First-principles data

Al27Ga21N48:Sn / our DFT code (r²SCAN, Freysoldt) / depth of the (+/−) charge transition level -0.0577 eV / effective correlation energy U_eff 0.205 eV / optical ionisation energy (E_opt) 1.17 eV
Al35Ga12In1N48 doped with germanium and strained to −2% / VASP (PBEsol, Makov-Payne) / depth of the (+/−) charge transition level -0.0882 eV / effective correlation energy U_eff 0.272 eV / optical ionisation energy (E_opt) 1.53 eV
Al41Ga2In5N48:S / HSE (32% exact exchange) with Kumagai-Oba charge correction / depth of the (+/−) charge transition level 0.260 eV / optical ionisation energy (E_opt) 1.33 eV
Al17Ga28In3N48:C / our DFT code (r²SCAN, Freysoldt) / depth of the (+/−) charge transition level -0.0584 eV / effective correlation energy U_eff 0.535 eV / optical ionisation energy (E_opt) 0.969 eV
Al17Ga29B2N48 doped with carbon and strained to −0.85% / HSE (32% exact exchange) with Kumagai-Oba charge correction / depth of the (+/−) charge transition level 0.282 eV / effective correlation energy U_eff -0.237 eV
Al14Ga31In3N48 doped with carbon and strained to −0.95% / HSE (32% exact exchange) with Kumagai-Oba charge correction / depth of the (+/−) charge transition level 0.340 eV / effective correlation energy U_eff 0.397 eV / optical ionisation energy (E_opt) 1.20 eV
S in Al42Ga6N48 at −1% strain / our DFT code (r²SCAN, Freysoldt) / depth of the (+/−) charge transition level -0.0597 eV / optical ionisation energy (E_opt) 1.06 eV
O in Al12Ga36N48 / HSE (32% exact exchange) with Kumagai-Oba charge correction / depth of the (+/−) charge transition level -0.172 eV / effective correlation energy U_eff 0.415 eV